Computed values

Task: estimate the r2SCAN+rVV10, with independent particles result for LiSr2ReO6 (space group I4/m) (gap: own, wavelength: 2000, pitch: 900, height: 1000).
Answer: index of refraction of the film at 2000 nm 2.39 and extinction coefficient κ of the film at a wavelength of 2000 nm 0.00